Calculated properties

## Ga (space group R-3m), -2.25% biaxial strain in the (0001) plane, other dimensions held
r2SCAN results
mean NN distance: 2.486 Å
min. Ga–1NN distance: 2.385 Å
maximum first-shell bond length around gallium: 2.643 Å

## monoclinic Cu2GeS3 (space group Cc, #9), -3% (100) biaxial strain, out-of-plane dimension fixed
HSE06 results
mean NN distance: 2.210 Å
min. Ge–1NN distance: 2.162 Å
maximum first-shell bond length around germanium: 2.287 Å

## C5H6N2O5 (space group P-1, #2), +2.4% (001) biaxial strain, out-of-plane dimension fixed
r2SCAN+D3(BJ) results
mean NN distance: 1.110 Å
min. C–1NN distance: 1.079 Å
maximum first-shell bond length around carbon: 1.504 Å

## Co3 Ni1 Pd3 (space group Fmm2, #42), using the Fe3Co3Ni cell parameters
PBEsol results
mean NN distance: 2.315 Å
average first-shell bond length around the Pd site: 2.595 Å

## As1 Ge2 Mg2 P3 (space group Pm, #6), -3% [001] uniaxial strain, lateral dimensions fixed
r2SCAN results
mean NN distance: 2.350 Å
min. Ge–1NN distance: 2.214 Å
maximum first-shell bond length around germanium: 2.559 Å

## Cd2 La1 Rh1 (space group Cmcm, #63)
PBEsol results
remark: doubtful
mean NN distance: 2.725 Å
cell parameter along the c axis: 8.705 Å

## Cd3 Se4 Sn1 (space group I4/mmm, #139), -3% (001) biaxial strain, out-of-plane dimension fixed
r2SCAN results
mean NN distance: 2.805 Å
min. Cd–1NN distance: 2.804 Å
maximum first-shell bond length around cadmium: 2.869 Å

## O2 Zr1 (space group Pnma, #62), using the TiO2 cell parameters
PBEsol results
mean NN distance: 1.970 Å
average distance from the Zr site to its 5 nearest neighbors: 2.022 Å

## Ba2IrCuGa4 (space group Amm2), on the lattice of Ba2IrCuAl4
r2SCAN results
mean NN distance: 2.733 Å
average distance from the Ga site to its 6 nearest neighbors: 2.677 Å

## Fe1 Ir1 Mg1 (space group Imma, #74), spiral order, spins rotating in 90° steps
PBEsol results
mean NN distance: 2.570 Å

## FeCo2Sn (space group P4/mmm), +1.6% biaxial strain in the (001) plane, other dimensions held
PBEsol results
mean NN distance: 2.587 Å
min. Fe–1NN distance: 2.587 Å
maximum first-shell bond length around iron: 3.125 Å

## Ag3Cd2AsO6 (space group C2/m), +1.2% shear strain between [010] and [100]
HSE06 results
mean NN distance: 1.984 Å
min. Cd–1NN distance: 2.292 Å
maximum first-shell bond length around cadmium: 2.314 Å